{"formula": "Ga6SbPTe4", "sg": "C2/m, monoclinic", "xc": "rSCAN", "D(E) averaged from about 0.4 eV below to about 0.4 eV above E_F [states/eV per atom]": 0.327}
{"formula": "Mo6C5", "sg": "C2/m, monoclinic", "xc": "WC", "D(E) averaged from about 0.4 eV below to about 0.4 eV above E_F [states/eV per atom]": 0.598}